| Formula | Symmetry | Case | Functional | Result |
|---|---|---|---|---|
| Ge2 Pd5 Sc1 | Immm, #71 | - | GGA-PBEsol | mass density 9.327 g/cm3; mean NN distance 2.487 Å; cell parameter a 3.566 Å; unit cell dimension b 7.237 Å; mean bond length between the Sc site and its 20 nearest neighbours 3.350 Å |
| As1 Gd1 O2 S1 | Cm, #8 | - | GGA-PBEsol | mass density 5.751 g/cm3; mean NN distance 2.015 Å; cell parameter a 8.505 Å; unit cell dimension b 9.004 Å; lattice parameter c 4.470 Å; conventional unit cell angle β 92.05 degrees |
| Al1 Fe2 Ga2 Ir2 Zr1 | P-4m2, #115 | - | GGA-PBEsol | mass density 11.47 g/cm3; mean NN distance 2.581 Å; cell parameter a 4.243 Å; lattice parameter c 6.062 Å; mean bond length between the Al site and its 8 nearest neighbours 2.554 Å |
| Bi1 Ge1 Se2 Y4 | Cmmm, #65 | - | r²SCAN | mass density 6.271 g/cm3; mean NN distance 2.913 Å |
| Al2 Se1 Sn2 Te1 | P2/m, #10 | - | r²SCAN+rVV10 | mass density 4.540 g/cm3; mean NN distance 2.589 Å; cell parameter a 7.206 Å; unit cell dimension b 4.200 Å; lattice parameter c 12.29 Å; conventional unit cell angle β 101.7 degrees |
| Fe1 Te4 Ti2 | C2/m, #12 | - | GGA-PBEsol | mass density 7.456 g/cm3; mean NN distance 2.606 Å; cell parameter a 13.70 Å; unit cell dimension b 3.781 Å; lattice parameter c 6.385 Å; conventional unit cell angle β 116.9 degrees |
| C₁₄H₂₀CuF₁₂N₂O₂ | P2/c, #13 | under an applied pressure of 1.5 GPa | r²SCAN+D3(BJ) | mass density 2.056 g/cm3; mean NN distance 1.200 Å; shortest H nearest-neighbour distance 1.017 Å; longest H bond length in the first coordination shell 1.091 Å; volume strain εV -10.33 % |
| Al1 Mg2 Zn1 | Amm2, #38 | - | r²SCAN | mass density 3.154 g/cm3; mean NN distance 2.722 Å; cell parameter a 4.376 Å; unit cell dimension b 3.193 Å; lattice parameter c 10.62 Å; smallest separation between any zinc atom and another atom 2.603 Å |